Computed values

In₃ClF₂ in P2₁/m, No. 11 was studied in HSE06, where its HSE06 hole DOS mass equals 0.48 mₑ, its HSE06 hole complexity factor equals 1.1, its smallest eigenvalue of the HSE06 hole effective mass tensor equals 0.33 mₑ, its m_h* in the heaviest direction (HSE06) equals 0.72 mₑ, its min[E_VB1(k) − E_VB2(k)] for the top two valence bands near the VBM (HSE06) equals 1.32 eV and its assured hole complexity factor calculated with the HSE06 hybrid functional equals 1.1.